First-principles data

Formula, Symmetry, Case, Functional, Result
Y4AlS3, "Cmmm, #65", "neutral missing Al atom, supercell size: 32 atoms", hybrid DFT (HSE06), density of states within about 0.4 eV of the Fermi level 0.337 states/eV per atom
Nb3W9S16Cl2Te6, "Cm, #8", widely separated impurity pair, r²SCAN+D3(BJ), shortest distance between the two Cl atoms 6.722 Å
UPdSb2, "P4/nmm, #129", "neutral Pd-on-Sb antisite defect (4-fold site), supercell size: 32 atoms", DFT-PBEsol, mean outward shift of the defect site's first shell of neighbours -0.240 Å; largest shift of a host atom 0.240 Å
A15 Mo3Ir, -, "substitutional Ce on the Mo site, sublattice concentration 1/24", MACE-MPA-0 (machine-learned potential), substitution energy 0.65 eV